First-principles data

- Cs₃KNa₄Se₄ [P4̄3m]: PBEsol+D3 (remark: doubtful: the cell and its end members may not have kept one structure) excess enthalpy over a mechanical mixture of F4̄3m KNaSe and F4̄3m CsNaSe 5.551 meV atom⁻¹